r2SCAN+rVV10 gives a vertical MoTe2/PtSeS heterostructure of monolayers an adhesion energy of 16.3 meV/Å^2, a vertical distance between the layers of 3.57 Å and an interface dipole energy of -0.261 eV.